Simulation summary

Formula & Space group & Case & Method & Remark & Result \\
\hline
Rh & Fm$\bar{3}$m, #225 & randomly distributed substitutional F on Rh sites, N$_{defects}$/N$_{sites}$ = 2.9/100 & PBEsol & many defects may have changed form on relaxing & atomic RMSD from ideal lattice sites 0.11 Å; maximum principal strain of any cell against the equal-volume ideal crystal, uncertainty up to 2 percentage points 0.1 % \\
Rh in place of one Ti atom 0.2 Å below the TiN(100) surface & - & - & rev-vdW-DF2 & - & height of Rh relative to the top atomic plane of the clean surface 0.08 Å; deviation of the rhodium atom from the regular lattice position 0.25 Å; r(Rh–nearest N) 2.17 Å; r(Rh–nearest Ti) 2.98 Å; partial charge on Rh from Bader analysis 0.51 e; largest host-lattice atomic displacement u$_{max}$ 0.19 Å \\
N$_2$H$_4$* dissociation to NH$_2$NH* and H* on the PhEt-covered Mo(321) surface (1.2 PhEt/nm²) & - & 1.67 nm² cell, PhEt: ethylbenzene & rev-vdW-DF2 & not checked against measurements & reaction energy with each species adsorbed separately -1.23 eV \\
diffusion of the Rh vacancy along the Σ5 (310)[001] symmetric tilt grain boundary in CsCl-type RhAl & - & - & RPBE & not checked against measurements & point-defect segregation energy from bulk RhAl (negative if exothermic) -0.15 eV \\
cubic Sc$_2$O$_3$ & - & substitutional Zr impurity at the Sc site, Sc site in a shell of 6 O, mean radius 2.12 Å, charge states 0 and -1 with net moments of 1 μB and 0 μB respectively & HSE06 & one charge is never the lowest (negative U); such barriers missed their lab check, and real ones can be far lower & classical barrier to electron trapping by the defect in charge state 0, from configuration-coordinate curves 0.05 eV; nonradiative electron capture barrier in the Marcus approximation, charge state 0 before capture 0.06 eV \\
Si & Fd$\bar{3}$m, #227 & 90° Shockley partial dislocation with an Ar interstitial, Burgers vector 1/6⟨112⟩, line along ⟨110⟩, glide plane (111), core structure: glide set, with the double-period reconstruction, one defect per 15.4 Å of line & r2SCAN & - & Ar nearest-neighbour distance at the dislocation core (q = 0) 2.74 Å; Löwdin atomic charge of Ar at the dislocation core (defect charge state 0) 0.22 e; lowest-energy site to core center distance (q = 0) 1.9 Å; excess Voronoi volume of its most stable site in the clean dislocation core, for charge state 0 3.4 % \\
α-cristobalite SiO$_2$(101) surface with 2.4 OSi(CH3)3 and 2.4 OH groups per nm² & - & O atom (in O2S; bonded to S) of reacted SO2 (turned into CH3O2S (with CH3 from the slab, on Si)), adsorbed at an areal density of 0.61/nm² & r2SCAN on r2SCAN+rVV10 geometries & one of several forms of this termination; other products may be lower & ground-state q$_{Bader}$(O) -1.31 e; net Bader charge of the core-ionized oxygen atom, core-hole charge included -0.73 e; extra electrons in the adsorbate's Bader volumes with the core hole relative to the ground state (overestimate of charge transfer) 0.34 \\
the gas-phase dissociative ionization e⁻ + SiBr(NMe2) → SiBr + NMe2⁺ (rearranged) + 2 e⁻ & - & - & B2GP-PLYP-D3(BJ)//ωB97X-D3(BJ) & not checked against measurements & 0 K thermochemical threshold energy 9.74 eV \\
diffusion of the pair of substitutional C and a vacancy on Si sites along the (011) twin boundary in MnP-type NiSi & - & - & RPBE & not checked against measurements & migration barrier along [100] 1.31 eV; migration barrier along [01$\bar{1}$] 1.25 eV; minimum migration barrier over directions, relative to the bulk value 0.50 eV; migration barrier in the easiest direction minus the bulk's, plus the segregation energy -0.15 eV \\
substitutional In on the Ni site in amorphous Ni$_{50}$Zr$_{50}$ & - & unweighted average over sites & RPBE on r2SCAN geometries & not checked against measurements; a learned potential made the glass; only 1 site gave a value; sites were chosen for an easy hop of the host's atom & binding energy to a neighboring Ni vacancy (positive = attractive) 0.19 eV; barrier to jump into a neighbouring Ni vacancy 0.32 eV \\
reaction Rh(CH2CHCH2)(CO)2* + H* → Rh(CO)2* + CH3CHCH2* on Si-terminated MnP-type RhSi(011) (axes b < a < c) precovered with 12.6 H per nm² & - & supercell area of 1.58 nm² & harmonic transition-state theory on optB88-vdW//rev-vdW-DF2 & the same calculation in rev-vdW-DF2 missed its lab check on clean surfaces' barriers; the layer rearranges into a higher form than its reference, and a lower one may exist; the barrier may be too low, as DFT didn't follow the whole path; DFT didn't follow the whole path; may be too fast, as any rise to the separated fragments isn't counted & log10 of the forward rate coefficient in s⁻¹ per surface site at 200 °C, for unit coverages of the reactants 2.5; log10 of the forward rate coefficient in s⁻¹ per surface site at 300 °C, for unit coverages of the reactants 4.4; log10 of the forward rate coefficient in s⁻¹ per surface site at 400 °C, for unit coverages of the reactants 5.8 \\
amorphous In-Ga-O with In:Ga = 1:1 & - & nearest metal to an H on metal at an O vacancy holding one H (charge -1; with two electrons trapped on metals) & r2SCAN ΔSCF & not checked against measurements; a learned potential made the glass; without the cell's charged background, about 0.2 eV higher per unit of positive charge; most sites may ionize in a larger cell; some sites aren't minima in HSE06; most sites are probably less stable than at charge +1 & mean shift in In 3d core-electron binding energy (ΔCEBE) across 12 sites where the atom is indium, measured from that element's average in the defect-free film -0.22 eV; minimum In 3d core-level shift (CLS) across 12 In sites, referenced to the mean In binding energy in the defect-free film -0.74 eV; In 3d chemical shift with respect to the average In 3d binding energy in the defect-free film, highest of 12 sites where that atom is indium 0.02 eV; mean In 3d binding-energy shift of the 9 sites coordinated by 4 O and 1 H, referenced to the mean for In in the defect-free film -0.19 eV; mean In 3d binding-energy shift of the 3 sites coordinated by 5 O and 1 H, referenced to the mean for In in the defect-free film -0.30 eV \\
Si$_3$H$_8$* → SiH$_3$SiH$_2$SiH$_2$* + H* step on IrSi(011) with Si termination, axes b < a < c, and 8.9 Cl per nm² preadsorbed & - & supercell area of 1.57 nm² & optB88-vdW//rev-vdW-DF2 & the same calculation in rev-vdW-DF2 missed its lab check on clean surfaces' barriers; the saddle has no imaginary mode on a rigid slab; DFT didn't follow the whole path; it binds differently on the clean surface; the clean surface's value is doubtful & transition-state energy relative to that on the clean surface, both referenced to the gas phase 0.42 eV \\
amorphous La2O3 & - & reaction La-O + NH3 → La-NH2 + H-O of one molecule with one La-O bond, at one 2.34 Å bond picked as typical, with the attacked La bonded to 7 O, and the leaving O to 4 La at angles of 96°, 102° and 102° to the bond, with the molecule beside it, before it reacts & r2SCAN+rVV10 & a learned potential made the glass; other bonds change too & d(La–O) between the attacked and leaving atoms 2.32 Å; internuclear distance r between the attacked lanthanum and the nitrogen of the attacking molecule 3.54 Å; d(N_molecule–H_transferred) 1.05 Å; O(leaving)–H(transferred) distance 3.29 Å \\
monoclinic Ga$_2$O$_3$ & - & substitutional F impurity at the O site paired with a substitutional Zn impurity at the Ga site, minimum-energy configuration at every charge state & DD-r2SCAN & not checked against measurements & relaxation volume at charge +1, Fermi level at the top of the valence band 4.6 Å3; trace of the relaxation volume tensor for q = +1, E$_F$ at the CBM 11.7 Å3 \\
Al1 As1 & - & N–vacancy pair moving on the As sublattice, path: the lowest for long-range travel, charge -1 & PBEsol & not checked against measurements & activation barrier for hopping 1.88 eV; volume of migration, defined as +∂E$_m$/∂p -0.6 Å3; strain derivative of the migration barrier for biaxial strain in the (001) plane (tensile positive), minimum over orientations -184 meV/%; rate of change of the diffusion barrier with equibiaxial tensile strain in the (001) plane, highest value over orientations 208 meV/%; smallest signed change in migration barrier per unit tensile strain over all orientations, uniaxial stress along [110] -126 meV/%; largest (most positive) strain coefficient of the migration energy among orientations, under uniaxial tension along [110] 115 meV/% \\
Ga1 N1 & - & substitutional Li impurity at the Ga site paired with the N vacancy, charge +1, atom: Li with 3 N at 1.93 to 1.94 Å, part of the defect & PBEsol ΔSCF on r2SCAN geometries & such values missed their lab check, which had only other elements & Li 1s binding energy minus that of lithium substituting for gallium in charge state -2 1.62 eV \\
barium-doped Hf$_{0.5}$Zr$_{0.5}$O$_2$ in the polar Pca2_1 phase, Ba on 3.12% of cation sites with compensating V_O on 1.56% of O sites & - & (001) layer under equibiaxial strain of -2%, one Zr$_{16}$Hf$_{15}$BaO$_{63}$ special quasi-random cell, domain-wall-free switching through Pbcm with oxygen displaced across the cation layers & r2SCAN+rVV10 & not checked against measurements & polarization switching barrier 124.4 meV per formula unit; reaction energy of polarization switching, E$_{final}$ − E$_{initial}$, without dopant rearrangement 0.6 meV per formula unit; ½ΔP on switching, c-axis component 62.1 μC cm⁻² \\
indium interstitial near the heterointerface of an amorphous Al$_2$O$_3$ film on amorphous InGa$_3$Zn$_2$O$_8$ & - & 5.7 Å into the amorphous InGa3Zn2O8 from interface 2, bonded to 6 O at charge +3, bonded to 1 In + 3 O at charge +1 & HISS & one site in one model; not converged with the cell's size; the same calculation in HSE06 missed its lab check & U_eff = E(q+1) + E(q−1) − 2E(q) at q = +2 -1.57 eV \\
monoclinic HfO2 & P21/c & Ba on Hf's site next to S on O's site, charge +1, spin 1/2, on the O site with 3 Hf at a mean 2.08 Å, about C1 symmetry, nucleus: O with 4 Hf at 2.12 to 2.29 Å and 1 O at 2.44 Å, 2.78 Å from the atom with the most spin & HSE06 & this charge is never the stable one & ¹⁷O principal hyperfine coupling constant (smallest in magnitude) -1.77 MHz; ¹⁷O A-tensor eigenvalue of intermediate magnitude -1.90 MHz; largest-magnitude principal value of the ¹⁷O hyperfine tensor -8.39 MHz; core-polarization contribution to the ¹⁷O isotropic hyperfine coupling constant 1.53 MHz \\
aniline adsorbed on bare monoclinic ZrO2(001) & - & coverage 0.93 per nm², intact & rev-vdW-DF2//r2SCAN+rVV10 & the surface is metastable, as it has a lower form & E$_{ads}$ (negative for stable adsorption) -1.35 eV \\
β-Si$_3$N$_4$ & - & substitutional Hf impurity at the Si site paired with the N vacancy, N site in a shell of 3 Si, mean radius 1.73 Å, charge states +1 and 0 with net moments of 0 μB and 1 μB respectively & DD-r2SCAN + one-dimensional multiphonon theory with HSE06 coupling & other routes probably dominate; such values missed their lab check badly, and real capture can be far faster & direct multiphonon hole capture cross-section at 300 K, charge state 0 1.2e-23 cm² \\
Al1 Mo3 & Pm$\bar{3}$n, #223 & interstitial C (C$_{\mathrm{i}}$) diffusion & r2SCAN & not checked against measurements & classical energy barrier to three-dimensional migration (no ZPE) 0.63 eV; zero-point-corrected energy barrier to three-dimensional migration 0.60 eV \\
TiN(001)/a-Al$_2$O$_3$/TiN(001) MIM structure with 5.2 added oxygen atoms per nm² & - & Al atom (bonded to 4 O at 1.73 to 1.98 Å; 2.1 Å from the defect's centre; 3.6 Å into the amorphous Al2O3 from the electrode's outer plane) at an O vacancy (2.1 Å into the amorphous Al2O3 from the electrode's outer plane) in a stack & PBEsol ΔSCF on r2SCAN geometries & atoms' shifts narrowly missed their lab check; one small model of the interface; the stack has a lower, rebuilt form; the shift's zero is unsure by a few tenths of an eV; the frozen core made Al's shifts 12% off in test molecules & ΔE$_B$(Al 2p) relative to the mean E$_B$ 3 to 5.5 Å from the metal in amorphous Al$_2$O$_3$ without the defect 0.82 eV; initial-state part of the Al 2p XPS chemical shift, measured from the mean line position 3–5.5 Å away from the metal in amorphous Al$_2$O$_3$ with the defect absent 1.24 eV; final-state contribution to the Al 2p core-level shift relative to the average line 3 to 5.5 Å from the metal in defect-free amorphous Al$_2$O$_3$ -0.42 eV \\